Compound & Space group & System & Theory & Calculated band gap [eV] & experiment \\
\hline
ferroelectric orthorhombic HfO$_{2}$ & - & -3% uniaxial strain along [010], other dimensions held & DD-RSH-CAM & 7.12 & unstrained HfO2 (monoclinic, P21/c): band gap = 5.8 eV \\
orthorhombic ordered Ga$_{0.75}$Al$_{0.25}$P$_{0.25}$As$_{0.75}$ & Pmm2, No. 25 & +1.5% biaxial strain in the (001) plane & r²SCAN & 1.29 & - \\
Sr3Se2Te & P-3m1 & on the lattice of Ba3Se2Te & HSE & 2.70 & - \\
tetragonal ordered Cd$_{0.25}$Hg$_{0.25}$Zn$_{0.5}$S & I$\bar{4}$, No. 82 & - & r2SCAN0 & 2.96 & - \\
tetragonal As2 Ba1 Ru1 Ti1 & I$\bar{4}$m2, No. 119 & - & HSE & 0.00 & - \\
InAl3P2Sb2 & Cm & - & LAK & 1.23 & - \\
Mo3Ag & P2/m & - & r2SCAN+SOC & 0.00 & - \\
trigonal Al1 C1 N1 Si1 & P3m1, No. 156 & +2.4% biaxial strain in the (0001) plane, other dimensions held & r2SCAN50 & 7.16 & - \\